First-principles data

We ran DFT (PBEsol) on the band of the Si-Si stretch of SiH3 bonded to Si (mixed with the motion of the slab's own bonds; one mode per cell) at the reacting site after the step Si2H6(g) → SiH3* + SiH3* (at the two atoms of one dimer (bare Si and bare C)) on Si(001)-2×1 with adsorbed H on all spectator sites (A_cell = 2.4 nm²) (remark: the product may have lower forms) and found that its mean internuclear distance r of the bonds taking part in the stretch is 2.346 Å.
We ran r²SCAN+rVV10 on the band of the symmetric Si-C stretch of CH3 bonded to Si (mixed with the antisymmetric Al-N stretch of N bonded to three Al and Si; the lower in wavenumber of 2 such; one mode per cell) at the reacting site after the step SiMe3(NMe2) → SiMe3* + NMe2* on bare AlN(10-10) (0.9 nm² cell) (remark: the product may have lower forms) and found that its mean internuclear distance r of the bonds taking part in the stretch is 1.867 Å, its Cartesian force constant of the bonded pair projected onto the bond axis is 14.6 eV/Å² and its proportion of the band due to the named motion is 55 %.